Calculated properties

Within DFT-PBEsol, the band of the symmetric Si-C stretch of CH3 bonded to Si (one mode per cell) at the reacting site after the step C-H* + SiMe3(NMe2) → C-SiMe3* + HNMe2 on H/diamond(111) (one H on each outermost C) (0.9 nm² cell) (remark: not checked against measurements; the product may have lower forms; rough, from few k-points) is found to have an infrared intensity (per cell, summed over both in-plane directions) of 0.0 km/mol.

The band of the Ge-H stretch of GeH bonded to Ge and two Si (one mode per cell) at the reacting site after the step SnH4(g) → SnH3* + H* (at the two atoms of one dimer (bare Ge and bare Ge)) on Si (001) (2×1 phase, H-capped elsewhere) (2.4 nm² cell) was studied in r²SCAN+rVV10 (remark: not checked against measurements; this method's intensities are noisy on Si and Ge, and weak ones by twofold or more; the product may have lower forms), where its infrared intensity (per cell, field normal to the surface) equals 20 km/mol.

Within DFT-PBEsol, the band of the rock of NH2 bonded to two Mo (one mode per cell) at the reacting site after the step NH3 → NH2* + H* (NH3 dissociates at a bond to H) on pristine Mo(110) (1.1 nm² cell) (remark: not checked against measurements; the product may have lower forms) is found to have an infrared intensity (per cell, field normal to the surface) of 0.1 km/mol.

Within DFT-PBEsol, the band of the umbrella of CH3 bonded to O (3 modes per cell) at the reacting site after the step O-H* + Hf(OMe)4 → O-Hf(OMe)3* + MeOH on hydroxylated α-Al2O3(0001), with 15.3 bridging OH per nm² (1.4 nm² cell) (remark: not checked against measurements; the product may have lower forms; rough, from few k-points) is found to have an infrared intensity (per cell, summed over both in-plane directions) of 11 km/mol.

Within DFT-PBEsol, the band of the rock of NH2 bonded to Al (6 modes per cell) on AlN(10-10) fully covered with Al–NH2 and N–H groups (one adsorbate per top-layer Al or N) (0.9 nm² cell) (remark: not checked against measurements) is found to have an infrared intensity (per cell, field normal to the surface) of 85 km/mol.

The band of the bend of CH bonded to two C (the 3rd highest in wavenumber of 8 such; 2 modes per cell) at the reacting site after the step aniline → NHPh* + H* (aniline dissociates at a bond to H) on pristine Cu(111) (0.9 nm² cell) was studied in DFT-PBEsol (remark: not checked against measurements; the product may have lower forms), where its infrared intensity (per cell, field normal to the surface) equals 0.5 km/mol.

Within DFT-PBEsol, the band of the rock of CH3 bonded to Si (mixed with the antisymmetric Si-C stretch of CH3 bonded to Si; the 3rd highest in wavenumber of 3 such; 3 modes per cell) at the reacting site after the step O-H* + SiMe3(NMe2) → O-SiMe3* + HNMe2 on OH/H-terminated Ge(100)-(2×1) (one of each per dimer, all OH on the same side of the dimer row) (1.3 nm² cell) (remark: not checked against measurements; the product may have lower forms; rough, from few k-points) is found to have an infrared intensity (per cell, summed over both in-plane directions) of 5.0 km/mol.

The band of the Mo-Cl stretch of Cl bonded to Mo (one mode per cell) at the reacting site after the step MoO2Cl2 → MoOCl2* + O* on bare Ru(0001) (1.0 nm² cell) was studied in rev-vdW-DF2 (remark: not checked against measurements; the product may have lower forms), where its infrared intensity (per cell, field normal to the surface) equals 33 km/mol.

The band of the symmetric N-C stretch of CH3 bonded to N (mixed with the rock of CH3 bonded to N; 2 modes per cell) at the reacting site after the step N-H* + SiMe2(NMe2)2 → N-SiMe(NMe2)2* + CH4 on β-Si3N4(0001) with surface densities of 6.0 nm⁻² for NH2 and 6.0 nm⁻² for NH (1.5 nm² cell) was studied in rev-vdW-DF2 (remark: not checked against measurements; the product may have lower forms), where its infrared intensity (per cell, field normal to the surface) equals 39 km/mol.

Within DFT-PBEsol, the band of the antisymmetric Si-Cl stretch of Cl bonded to Si (3 modes per cell) at the reacting site after the step O-H* + Si2Cl6 → O-Si(SiCl3)Cl2* + HCl (SiCl3 = trichlorosilyl) on amorphous SiO2 with 4.1 OH per nm² (1.5 nm² cell) (remark: not checked against measurements; one small patch, and a learned potential made the glass; the product may have lower forms; rough, from few k-points) is found to have an infrared intensity (per cell, summed over both in-plane directions) of 350 km/mol.

Within DFT-PBEsol, the band of the As-H stretch of AsH bonded to three Ga (6 modes per cell) on GaAs(110) fully covered with Ga–OH and As–H groups (one adsorbate per top-layer Ga or As) (1.4 nm² cell) (remark: not checked against measurements) is found to have an infrared intensity (per cell, field normal to the surface) of 15 km/mol.

The band of the O-H stretch of hydrogen-bonded OH bonded to two Hf (4 modes per cell) on aminated monoclinic HfO2(001), with 3.8 bridging NH2 and 3.8 bridging OH per nm² (1.1 nm² cell) was studied in DFT-PBEsol (remark: not checked against measurements; rough, from few k-points), where its infrared intensity (per cell, summed over both in-plane directions) equals 10000 km/mol.